Computed values

compound, system, functional, remark, result
amorphous Al2O3 layer between (001)-oriented TiN electrodes, Al atom (bonded to 4 O at 1.81 to 1.99 Å and 1 N at 1.93 Å; 2.0 Å into the amorphous Al2O3 from the electrode's outer plane) in a stack, r2SCAN ΔSCF, "atoms' shifts narrowly missed their lab check; one small model of the interface; the stack has a lower, rebuilt form; the shift's zero is unsure by a few tenths of an eV; the frozen core made Al's shifts 12% off in test molecules", "Al 2p core-electron binding energy shift (ΔCEBE), zeroed at the mean for amorphous Al2O3 lying 3 to 5.5 Å from the metal -0.76 eV"
Al2O3-covered GaN(0001), Al atom (bonded to 5 O at 1.82 to 1.93 Å; 2.3 Å from the defect's centre; 4.2 Å into the amorphous Al2O3 from the interface at the N face (000-1) of GaN) at interstitial H (charge +1; 3.5 Å into the amorphous Al2O3 from the interface at the N face (000-1) of GaN) in a stack, PBEsol ΔSCF on HSE06 geometries, atoms' shifts narrowly missed their lab check; one small model of the interface; the glass has partly ordered; includes a wider rearrangement of the stack; the frozen core made Al's shifts 12% off in test molecules, "core-level shift (CLS) of Al 2p from its mean binding energy inside the pristine (defect-free) amorphous Al2O3 0.72 eV; initial-state Al 2p CLS vs. the mean line of the defect-free a-Al2O3 interior 0.73 eV; Al 2p binding energy shift arising from final-state effects, relative to the average line inside the amorphous Al2O3 in the absence of the defect -0.01 eV"